DFT results

r2SCAN+rVV10//rev-vdW-DF2 predicts that the molybdenum (111) surface with adsorbed NH₂ (1.2 nm² surface supercell) has a ΔEf per adsorbate at 13.3 nm^-2 vs. NH₃(g) and H₂(g), mean of -0.80 eV and a ΔEf per adsorbate at 17.5 nm^-2 vs. NH₃(g) and H₂(g), mean of -0.47 eV.
optB88-vdW//rev-vdW-DF2 predicts that an adlayer of tmm on Ru(10-11) (0.93 nm² cell, tmm: trimethylenemethane) has a ΔEf per adsorbate at 1.1 nm^-2 vs. CH₄(g) and H₂(g), mean of 2.12 eV, a ΔEf per adsorbate at 2.2 nm^-2 vs. CH₄(g) and H₂(g), mean of 2.32 eV, a ΔEf per adsorbate at 3.2 nm^-2 vs. CH₄(g) and H₂(g), mean of 2.39 eV and a ΔEf per adsorbate at 4.3 nm^-2 vs. CH₄(g) and H₂(g), mean of 2.94 eV.